Simulation summary

Within optB88-vdW//rev-vdW-DF2, HCOOH adsorbed on Ru(0001) precovered with 2.5 acac per nm² (1.59 nm² cell, acac: acetylacetonate) (remark: the same calculation in rev-vdW-DF2 missed its lab check on clean surfaces; the clean surface's cell may differ in width) is found to have a coverage-induced change in adsorption energy from the clean surface (positive if weaker) of 0.11 eV.
NH2 on Ir(111) with 1.9 hfac nm⁻² preadsorbed (1.61 nm² cell, hfac: hexafluoroacetylacetonate) was studied in r2SCAN+rVV10//rev-vdW-DF2 (remark: the same calculation in rev-vdW-DF2 missed its lab check on clean surfaces; the layer rearranges into a higher form than its reference, and a lower one may exist; the clean surface's cell may differ in width), where its coverage-induced change in adsorption energy from the clean surface (positive if weaker) equals -0.22 eV.